Task: estimate the DFT-HSE06 result for a random alloy of SnSe1−xTex (x = 0.375) in Pnma.
Answer: gaps to the conduction edge at other points (near k = (0, 0.32, 0)) 1.00 eV, gaps to the conduction edge at other points (near k = (0, 0.3, 0.24)) 1.16 eV, gaps to the conduction edge at other points (near k = (0, 0.43, 0.1)) 1.29 eV, gaps to the conduction edge at other points (near k = (0, 0.22, 0)) 1.32 eV and gaps to the conduction edge at other points (near k = (0, 0, 0.37)) 1.33 eV

Q: What does DFT-HSE06 give for a random alloy of (BixAs1−x)2Te3 (x = 0.6335) in R-3m?
A: The gaps to the conduction edge at other points (near k = (0, 0.1, 1.18)) is 0.96 eV.